Simulation summary

compound & space group & system & method & E$_{surf}$ [J m⁻²] \\
\hline
(2 1 1) cubic LiAuAl surface & F$\bar{4}$3m, cubic & - & DFT-r2SCAN & 0.60 \\
(1 0 1) orthorhombic C$_3$S$_2$ surface & Cmce, orthorhombic & - & r2SCAN+rVV10 & 0.12 \\
Sc5Th2Zr3C2N8 & Cm & (100) surface & DFT-r2SCAN & 0.70 \\
TiNbTc & I4mm & (001) surface & DFT-r2SCAN & 2.32 \\